Calculated properties

crystal, system, theory, remark, log10 of the defect diffusion coefficient in cm²/s for charge state +2 at 100 °C, log10 of the defect diffusion coefficient in cm²/s for charge state +2 at 200 °C, log10 of the defect diffusion coefficient in cm²/s for charge state +2 at 300 °C, log10 of the defect diffusion coefficient in cm²/s for charge state +2 at 400 °C
oxygen vacancy in low-density amorphous InGaZnO4 (4.75 g/cm³), "168-atom cell, configuration 2", HSE06 (relaxed in HSE06) + transition-state theory with r2SCAN prefactors, a learned potential made the glass; not checked against measurements; the highest saddle's energy is only estimated, -24.5, -19.5, -16.2, -14.0